First-principles data

- rhombohedral GaAlNP (R3m, rhombohedral), Ga_{P}⁰ center, periodic cell with 28 atoms: DFT (PBE) (remark: doubtful: the moment doesn't fit the electron count, so bands are partly filled on this k-mesh) net spin magnetisation per cell 1.327 Bohr magnetons, largest on-site spin moment 0.122 Bohr magnetons
- tetragonal K2PtCl4 (P4/mmm, tetragonal), Sb_{Pt} center, substituted fraction x = 1/4: r2SCAN+D3(BJ)-ATM net spin magnetisation per cell 1 Bohr magnetons, largest on-site spin moment 0.285 Bohr magnetons
- layered LiCoO2 (R-3m, rhombohedral), V_{Co}⁰ center, periodic cell with 28 atoms: r2SCAN+rVV10 net spin magnetisation per cell 3 Bohr magnetons, largest on-site spin moment 0.326 Bohr magnetons
- monoclinic In3Ga2P4As (Cm, monoclinic), Si_{P} center (site 2 of 4), substituted fraction x = 1/12: PW91 (remark: doubtful) net spin magnetisation per cell 0.031 Bohr magnetons, largest on-site spin moment 0.004 Bohr magnetons
- open-framework Si (Si24) (Cmcm), neutral Si interstitial, 36-atom cell: DFT (PBE) (remark: doubtful) net spin magnetisation per cell 0.196 Bohr magnetons, largest on-site spin moment 0.026 Bohr magnetons
- tetragonal Na2Mn2AsSb (P4mm, tetragonal), V_{Sb}⁰ center, periodic cell with 24 atoms: AM05 (remark: doubtful) net spin magnetisation per cell 0.296 Bohr magnetons, largest on-site spin moment 3.646 Bohr magnetons
- Bi4Sb2Te9, Ti_{Sb} center in a sheet, substituted fraction x = 1/4: HSE06 hybrid DFT net spin magnetisation per cell 1 Bohr magnetons, largest on-site spin moment 0.888 Bohr magnetons
- spinel ZnGa2O4, V_{Ga}⁰ center, periodic cell with 28 atoms: DFT (PBE) net spin magnetisation per cell 3 Bohr magnetons, largest on-site spin moment 0.368 Bohr magnetons
- tetragonal RbKBrI (P4/mmm, tetragonal), V_{Br}⁰ center, periodic cell with 32 atoms: DFT (PBE) (remark: doubtful: the moment doesn't fit the electron count, so bands are partly filled on this k-mesh) net spin magnetisation per cell 0.790 Bohr magnetons, largest on-site spin moment 0.012 Bohr magnetons
- L12 NiPt3 (Pm-3m, cubic), Zn_{Pt} center, 16.7% Zn doping: r2SCAN meta-GGA (remark: doubtful) net spin magnetisation per cell 2.486 Bohr magnetons
- delafossite CuYO2 (R-3m), Cd substituting for Cu, 14.3% Cd: DFT (PBE) (remark: doubtful: the moment doesn't fit the electron count, so bands are partly filled on this k-mesh) net spin magnetisation per cell 0.793 Bohr magnetons, largest on-site spin moment 0.151 Bohr magnetons
- EuRu4P12 (Im-3), Rh substituting for Ru, 1 in 8: DFT-LDA net spin magnetisation per cell 13.14 Bohr magnetons, largest on-site spin moment 6.581 Bohr magnetons
- orthorhombic HfTiZr2O8 (Fmm2, orthorhombic), P_{O} center (4-fold site), substituted fraction x = 1/16: DFT (PBEsol) (remark: doubtful: it relaxed to a cell whose proportions differ from the given one's by over 8%) net spin magnetisation per cell 1 Bohr magnetons, largest on-site spin moment 0.319 Bohr magnetons
- HfZrO4 (I-4m2), Y substituting for Zr, 20% Y: r2SCAN+rVV10 net spin magnetisation per cell 1 Bohr magnetons, largest on-site spin moment 0.144 Bohr magnetons
- Ga4Se3S (P3m1), neutral Ga-on-Se antisite (site 1 of 6), 48-atom cell: PBE+D3(BJ) (remark: doubtful: the moment doesn't fit the electron count, so bands are partly filled on this k-mesh) net spin magnetisation per cell 0.750 Bohr magnetons, largest on-site spin moment 0.092 Bohr magnetons
- Nb2HfO6 (P42/mnm), neutral Hf vacancy, 36-atom cell: r2SCAN meta-GGA (remark: doubtful) net spin magnetisation per cell 0.144 Bohr magnetons, largest on-site spin moment 0.035 Bohr magnetons
- Ga2Al3P5 (Cm), neutral P vacancy (site 1 of 5), 30-atom cell: DFT-LDA (remark: doubtful) net spin magnetisation per cell 0.000 Bohr magnetons, largest on-site spin moment 0.000 Bohr magnetons
- Mg4Zn3O7 (C2/m), neutral Zn vacancy (site 2 of 2), 56-atom cell: r2SCAN meta-GGA (remark: doubtful: the moment doesn't fit the electron count, so bands are partly filled on this k-mesh) net spin magnetisation per cell 0.667 Bohr magnetons, largest on-site spin moment 0.137 Bohr magnetons
- RuS2 (Pnnm), Mn substituting for Ru, 1 in 8: DFT (PBE) net spin magnetisation per cell 1 Bohr magnetons, largest on-site spin moment 1.114 Bohr magnetons
- beta-CoAl, Al_{Co}⁰ center, periodic cell with 32 atoms: DFT (PBE) (remark: doubtful) net spin magnetisation per cell 0.891 Bohr magnetons
- triclinic ordered Si0.75Ge0.25O2 (P1, triclinic), Ga_{Si} center (site 1 of 3), substituted fraction x = 1/6: BLYP+D3(BJ) net spin magnetisation per cell 1 Bohr magnetons, largest on-site spin moment 0.225 Bohr magnetons
- tetragonal MnRh2O4 (I41/amd, tetragonal), Fe_{Mn} center, substituted fraction x = 1/4: DFT (PBEsol) net spin magnetisation per cell 1.002 Bohr magnetons, largest on-site spin moment 4.159 Bohr magnetons
- trigonal Pb3SSeTe (P3m1, trigonal), Al_{Pb} center (next to 3 S and 3 Te), substituted fraction x = 1/12: HSE06 hybrid DFT (remark: doubtful) net spin magnetisation per cell 0.500 Bohr magnetons, largest on-site spin moment 0.046 Bohr magnetons
- GaAlN2 (R3m), Zn substituting for Ga, 1 in 7: PBEsol+D3(BJ) (remark: doubtful) net spin magnetisation per cell 0.000 Bohr magnetons, largest on-site spin moment 0.000 Bohr magnetons